Simulation summary

a-HfO2 (6.7 OH/nm²), Si atom (bonded to 3 H and Cl, and to O of the surface) of intact adsorbed SiH3Cl, coverage 0.84 per nm²
functional: r²SCAN ΔSCF on r²SCAN+rVV10 geometries
remark: its lab check passed, but had no case like this; one small patch, and a learned potential made the glass; at best metastable, as a reacted form is lower
Si 2p3/2 binding energy (referenced to the vacuum level of the adsorbate-free surface, calibrated to one measured line): 105.70 eV

Si(100)-(2×1) with the dangling bond of every dimer atom saturated by one Cl, surface Si atom (bonded to Cl and 2 Si, and to B of the adsorbate; 1.9 Å below the adsorbate-free surface's top heavy atom) beside reacted BH3 (inserted into a surface Si-Si bond), coverage 0.85 per nm²
functional: HSE06 ΔSCF on r²SCAN+rVV10 geometries
remark: its lab check passed, but had no case like this; other products may be lower
Si 2p3/2 binding energy (referenced to the vacuum level of the adsorbate-free surface, calibrated to one measured line): 105.62 eV
EB(Si 2p3/2) − EB(substrate Si 2p3/2): 0.55 eV

clean (0001) surface of β-Si3N4, surface Si atom (bonded to 3 N, and to N of the adsorbate; 0.2 Å below the adsorbate-free surface's top heavy atom; one of 2 alike) beside reacted SiH(NMe2)3 (split into C6H18N3Si (on N and Si) and H (on N)), coverage 0.67 per nm²
functional: HSE06 ΔSCF on r²SCAN+rVV10 geometries
remark: its lab check passed, but had no case like this; the surface is metastable, as it has a lower form; other products may be lower
Si 2p3/2 binding energy (referenced to the vacuum level of the adsorbate-free surface, calibrated to one measured line): 107.59 eV
EB(Si 2p3/2) − EB(substrate Si 2p3/2): 0.78 eV

Si0.5Ge0.5(100)-(2×1), with one H on each dimer atom, surface Si atom (bonded to Si and 2 Ge, and to Si of the adsorbate; level with the adsorbate-free surface's top heavy atom) beside the adsorbed product of the step Si-H* + SiH3(NiPr2) → Si-SiH3* + HNiPr2, coverage 0.82 per nm²
functional: r²SCAN ΔSCF on r²SCAN+rVV10 geometries
remark: its lab check passed, but had no case like this; one random arrangement of the alloy; the product may have lower forms
Si 2p3/2 binding energy (referenced to the vacuum level of the adsorbate-free surface, calibrated to one measured line): 103.96 eV
EB(Si 2p3/2) − EB(substrate Si 2p3/2): 0.01 eV
initial-state contribution to the substrate-referenced silicon 2p3/2 binding-energy shift: -0.10 eV
core-hole screening contribution to the Si 2p3/2 BE shift relative to the substrate signal: 0.11 eV